low-density amorphous InGaZnO4 (5.53 g/cm³), In atom (bonded to 6 O; 3.59 Å from the defect) at an O vacancy holding one H (charge +1; as H on metal; the missing O was bonded to 2 In and 1 Zn; nearest metals In at 2.1 Å, In at 2.1 Å, Zn at 2.7 Å, Zn at 3.6 Å and Zn at 3.6 Å) by HSE06 on r2SCAN geometries (remark: such values missed their lab check, which had only other elements; a learned potential made the glass) => quadrupole coupling C_Q of ¹¹⁵In -170 MHz